First-principles data

Q: What does r2SCAN+rVV10 give for a surface Ti atom (bonded to 8 Si, and to Cl and Mo of the adsorbate; level with the adsorbate-free surface's top heavy atom) beside intact adsorbed MoOCl4 on bare C54-TiSi2(001) (coverage 0.64 per nm²) (remark: the thin slab distorts; the surface is metastable, as it has a lower form; partly dissociated, with a bond stretched by over 18%; at best metastable, as a reacted form is lower)?
A: The shortest bond length Ti-Si is 2.58 Å, the longest bond length Ti-Si is 2.85 Å, the bond length Ti-Cl (to the adsorbate) is 2.35 Å and the bond length Ti-Mo (to the adsorbate) is 3.15 Å.